Computed values

When Na on W's site in WC [P-6m2] (rich limits set by the pure elements or spontaneous vacancies, ignoring other compounds) is calculated with RPBE on r²SCAN geometries (remark: not checked against measurements; may not be converged with the cell's size), the solution energy of Na under W-rich conditions, relative to bulk Na is 6.40 eV and the solution energy of Na under C-rich conditions, relative to bulk Na is 5.99 eV. We ran rev-vdW-DF2 on an ordered monolayer of the alcohol C8H18O (R-OH → RO* + H*, R = octyl, H* on a surface anion) on clean alpha-Al$_{2}$O$_{3}$ (0001) (3.41 molecules per nm², 2 per cell) (remark: this kind of calculation missed its lab check; such tilts were far too large; protons moved, so the layer isn't quite the equation's product; a surface atom has sunk, which raises the work function, and another form may be as low) and found that its avg. tail tilt vs. surface normal is 54.5 °. We ran r²SCAN+rVV10 on I-covered Al(110) at a coverage of 8.9 I atoms/nm², starting from the clean surface (0.90 nm² cell) (remark: a rebuilt layer, which a real surface needn't reach; from a provisional projection) and found that its mean I-Al ICOHP for added I bonded to 1 Al is -5.69 eV and its mean ICOBI per I–Al bond, added I with 1 Al neighbors is 0.95. When AlMe2Cl adsorbed on 4H-SiC(0001), with one OH on each top Si atom (coverage 1.02 per nm², intact) is calculated with ωB97M-V//r²SCAN+rVV10 (remark: not checked against measurements; an idealized termination), the E(adsorbate/surface) − E(surface) − ½E([AlMe2Cl]2) is -0.32 eV. When the reaction H2* → 2 H* on Si-terminated hexagonal MoSi2(10-11) is calculated with optB88-vdW//rev-vdW-DF2 (remark: not checked against measurements), the Δ$_{r}$E for separately adsorbed species is -0.79 eV. When a C atom (in C14H17Ru; bonded to C and Ru, and to 3 Ir of the surface) of reacted Ru(EtCp)2 (split into C14H17Ru (on Ir) and H (on Ir)) on bare Ir(111) (coverage 0.98 per nm²) is calculated with RPBE ΔSCF on r²SCAN+rVV10 geometries (remark: not checked against measurements; other products may be lower), the C 1s core-level shift (CLS), vacuum-aligned by adding the adsorbate-free surface's work function, referenced to C bonded to H, 2 C and Ru in an isolated Ru(EtCp)2 molecule (heavy-neighbour distances 1.43, 1.43 and 2.18 Å) is -0.20 eV. We ran ωB97X-D3(BJ) on the TS of the oxidative addition RhCl(PF3)2(g) + H2O(g) → RhH(OH)Cl(PF3)2(g) (via the spin-singlet route) and found that its O···H separation in the bond undergoing cleavage is 1.62 Å, its order of the breaking oxygen-hydrogen bond from Mayer analysis is 0.25, its distance between the Rh and O atoms of the bond being made is 2.00 Å, its Mayer's bond order for the nascent rhodium-oxygen bond is 0.72, its distance between the Rh and H atoms of the bond being made is 1.54 Å and its Mayer's bond order for the nascent rhodium-hydrogen bond is 0.73. We ran r²SCAN+rVV10 on a C atom (bonded to 3 H and N; one of 2 alike) of intact adsorbed 1,3-dimethylimidazol-2-ylidene on Ru(0001), with a quarter layer of O in hcp hollows (2×2) (coverage 0.99 per nm²) (remark: a bond of the surface opens) and found that its r(C-H) is 1.09 Å, its r(C-N) is 1.47 Å and its z − z(top heavy atom of the adsorbate-free surface) is 1.9 Å. When a 3-layer stack of BN in Ab Bc Ab stacking (sites lettered from the bottom, anions in capitals) is calculated with DFT-LDA (remark: not checked against measurements), the electrostatic potential offset of layer 2 relative to layer 1 (averaged over each layer's atoms, layers labelled from the bottom) is 157.3 mV and the electrostatic potential offset of layer 3 relative to layer 2 (averaged over each layer's atoms, layers labelled from the bottom) is -157.3 mV. When substitutional Si on the C site near the SiO$_{2}$/4H-SiC(11$\bar{2}$0) interface (6.8 Å into the 4H-SiC from interface 2, at a site bonded to 4 Si, Fermi level at the VBM of 4H-SiC, against Si and graphite) is calculated with HISS (remark: one site in one model; not checked against measurements), the E^f (q = +2) is 3.92 eV, the E^f (q = +1) is 3.84 eV and the E^f (q = 0) is 4.26 eV. When a substitutional nitrogen impurity (N_O) in amorphous In-Ga-Zn-O of composition In:Ga:Zn = 1:4:1 (at an O site originally bonded to Ga at 1.83 Å, Ga at 1.87 Å, Ga at 1.97 Å, Fermi level at the conduction band minimum, against ½N2 and ½O2) is calculated with DD-PBE0 (remark: a learned potential made the glass; not checked against measurements, and a related check on crystals missed; one site in one model), the defect formation energy E^f[X^q] for q = +1 is 6.70 eV and the defect formation energy E^f[X^q] for q = -1 is 3.11 eV. When the (F$_{i}$–Ge$_{Si}$) defect complex in Si-I (charge -1, atom: Ge with 4 Si at 2.40 to 2.48 Å, part of the defect) is calculated with PBEsol ΔSCF on r²SCAN geometries (remark: such values missed their lab check; one k-point can split like atoms by about 0.3 eV), the ΔE$_{B}$(Ge 2p) relative to Ge_Si (q = 0) is -0.56 eV. We ran GGA-PBEsol on antipolar orthorhombic (Pbca) Hf$_{0.5}$Zr$_{0.5}$O$_{2}$ doped with 6.25 cat.% Mg, charge-compensated by oxygen vacancies on 3.12% of the O sites (stress-free, one quasi-random Hf15Zr15Mg2O62 cell) (remark: not checked against measurements) and found that its total energy difference with respect to the polar Pca2_1 polymorph is -9.6 meV per formula unit. When the isolated neutral Ar–Ga diatomic system (lowest electronic state found, head-on collision, by centre-of-mass energy) is calculated with scalar-relativistic MP2 (remark: not checked against measurements), the classical turning point at 1000 eV is 0.514 Å. We ran transition-state theory on ωB97M(2)//PBE0-D3(BJ) on the gas-phase reaction Ti(vinyl)(NMe2)3 → TiH(NMe2)3 + C2H2 (remark: not checked against measurements) and found that its log10 k∞ (s⁻¹) at 200 °C is -9.3, its log10 k∞ (s⁻¹) at 300 °C is -5.4 and its log10 k∞ (s⁻¹) at 400 °C is -2.6. We ran LAK on r²SCAN geometries on the 4H polytype of SiC (P6₃mc) with tellurium substituted for 6.25% of its carbon atoms (3.0×10²¹ dopants per cm³) (periodic array of neutral dopants, site beside 4 Si (hexagonal), at the undoped r2SCAN lattice, site symmetry 3m, no spin-orbit coupling) (remark: not checked against measurements; another form is close in energy, and other methods may prefer it; one dopant per cell can't show mixed charge states) and found that its number of itinerant carriers in the host bands per dopant is 0.00. When O$_{P}$ in cubic InP [No. 216] is calculated with HSE06 hybrid DFT (remark: not converged with the cell's size; this method missed its lab check on levels), the emission linewidth at room temperature for hole capture by the 0 charge state is 0.22 eV. When LaAu$_{2}$Si$_{2}$ [No. 139] (r2SCAN structure) is calculated with HSE06 hybrid DFT, the average carrier speed at the Fermi level is 9.75 ×10⁵ m/s. We ran HSE06 (partly with r²SCAN force constants) + T-matrix and Boltzmann transport on Mo$_{B}$ in cubic BAs (charge -1, no free-carrier scattering, 1e20 defects/cm³, 300 K, relaxation-time approximation) (remark: the same calculation in r2SCAN missed its lab check on dopants that give free carriers; from a small supercell, whose images affect the defect strongly) and found that its frequency at which the cumulative κ$_{L}$ reaches 50% of its total is 3.3 THz and its phonon MFP at 50% thermal conductivity accumulation is 180 nm. When bis(ethylcyclopentadienyl)ruthenium adsorbed on a full inhibitor layer of butanethiol (bound by BuSH + OH* → C4H9S* + H2O; 3.1 per nm²) on amorphous Ta$_{2}$O$_{5}$ with 4.7×10¹⁴ OH/cm² (1.27 nm² cell) is calculated with ωB97M-V//r²SCAN+rVV10 (remark: not checked against measurements; one patch of a glass that a learned potential made; the slab has a lower form), the molecular adsorption energy (negative if bound) is -1.00 eV. We ran r²SCAN+rVV10 on Ir adatom on free-standing 1H-MoS$_{2}$ monolayer with a MoS_6 vacancy, one Mo removed with all six nearest S (where it lands) and found that its net atomic charge of Ir from Bader analysis is -0.78 e, its local magnetic moment on the Ir atom from Hirshfeld partitioning is 0.02 μB, its total magnetic moment is 1 μB and its shortest Ir–Mo distance d$_{min}$ is 2.43 Å. When the 180° domain wall on (11-20) in wurtzite Al0.583Sc0.208Y0.208N (the armchair inversion boundary, one random arrangement of 240 sites) is calculated with HSE06 on r²SCAN+rVV10 geometries (remark: not checked against measurements), the E$_{DW}$ is 171 mJ/m² and the mean barrier for uniform one-step translation of the domain wall without kinks or nuclei is 132 mJ/m². We ran r²SCAN ΔSCF on a metal with a share of the trapped electrons at an O vacancy holding one H (charge -1; with two electrons trapped on metals) in amorphous InGaZnO4 of low density (4.75 g/cm³) (remark: not checked against measurements; a learned potential made the glass; without the cell's charged background, about 0.2 eV higher per unit of positive charge; some sites may ionize in a larger cell; most sites are probably less stable than at charge +1) and found that its Zn 2p BE shift vs. the defect-free film's Zn mean (average of 4 Zn sites) is -0.22 eV, its lowest Zn 2p binding energy shift among 4 Zn sites with respect to the Zn average in the defect-free film is -0.87 eV and its shift in Zn 2p core-electron binding energy (ΔCEBE) from the Zn average of the film without defects, maximum of 4 zinc sites is 0.43 eV. When gaseous tBuCOOH (name: pivalic acid) is calculated with ωB97X-D3(BJ), the zero-point energy is 4.019 eV. We ran ωB97M-V//ωB97X-D3(BJ) on the post-reaction complex of the silylation Al(CH$_{3}$)$_{2}$Cl + SiH$_{4}$ → Al(SiH$_{3}$)(CH$_{3}$)$_{2}$ + HCl in the gas phase (singlet) (remark: not checked against measurements) and found that its ΔH(298 K) relative to separated reactants is 150.3 kJ mol⁻¹. When Na$_{2}$AuSn$_{3}$ [No. 194] (r2SCAN structure) is calculated with r2SCAN meta-GGA, the Sharvin conductance per unit area through the (0001) plane is 0.103 ×10¹⁵ S/m², the Sharvin conductance per unit area through the (10$\bar{1}$0) plane is 0.104 ×10¹⁵ S/m², the Sharvin conductance per unit area through the (11$\bar{2}$0) plane is 0.108 ×10¹⁵ S/m² and the Sharvin conductance per unit area through the (10$\bar{1}$1) plane is 0.101 ×10¹⁵ S/m². We ran r2SCAN meta-GGA on an In atom (with a share of the trapped electrons; neighbours O at 2.09, 2.13, 2.22 and 2.39 Å; nearest metal Zn at 2.88 Å; 4.98 Å from the defect) at interstitial H (charge -1; as a hydroxyl; nearest metals Zn at 2.2 Å, Zn at 2.4 Å, In at 2.6 Å, In at 2.6 Å and In at 2.7 Å) in amorphous In-Zn oxide (In:Zn = 1:1) (remark: a learned potential made the glass; metals trap two of the electrons, and in HSE06 such forms are almost never as stable as charge +1; includes a lasting rearrangement of the glass) and found that its sphere-projected s population difference for the same atom (defective minus defect-free) is 0.07. When the gas-phase reaction SiCl3N(CH3)2 → SiCl3NCH3 + CH3 is calculated with ωB97M-V//PBE0-D3(BJ), the reaction enthalpy at 298 K is 366.1 kJ mol⁻¹. We ran harmonic transition-state theory on rev-vdW-DF2 on the reaction Al(CH3)3Cl* + Rh(PF3)2* → Rh(CH3)(PF3)2* + Al(CH3)2Cl* on Rh(211) (remark: this method missed its lab check on barriers; a pose with a barely broken bond is lower; only an estimate, as no saddle converged) and found that its log10 k$_{fwd}$ (s⁻¹ per site, unit coverages) at 200 °C is 2.6, its log10 k$_{fwd}$ (s⁻¹ per site, unit coverages) at 300 °C is 4.2 and its log10 k$_{fwd}$ (s⁻¹ per site, unit coverages) at 400 °C is 5.3. When EtNH2 adsorbed on bare anatase TiO2(101) (coverage 0.86 per nm², intact) is calculated with r²SCAN+rVV10, the adsorption energy (negative if bound) is -1.52 eV. When Li2AuGa [F-43m] (r2SCAN structure) is calculated with LAK + Boltzmann transport with a constant mean free path (remark: not checked against measurements), the transverse orbital magnetoresistance Δρ/ρ at Bλ = 100 T nm (averaged over three axes) is 0.37 %, the transverse orbital magnetoresistance Δρ/ρ at Bλ = 1000 T nm (averaged over three axes) is 15 %, the orbital LMR at B × MFP = 100 T nm (mean of three axes) is 0.29 % and the orbital LMR at B × MFP = 1000 T nm (mean of three axes) is 9.0 %. We ran GGA-PBEsol on polar orthorhombic (space group No. 29) HfO$_{2}$ co-substituted with La (6.25% of cation sites) and Gd (6.25% of cation sites) plus compensating O-site vacancies (3.12% of O sites) (stress-free, one quasi-random Hf28La2Gd2O62 cell, uniform polarization reversal through the tetragonal structure) (remark: the same calculation in r2SCAN+rVV10 missed its lab check; includes an atom's hop to another site; real films switch at far lower fields) and found that its intrinsic coercive field from the maximum slope of the switching path, forward is 8.9 MV/cm and its backward intrinsic coercive field (maximum-slope estimate from the switching path) is 8.2 MV/cm.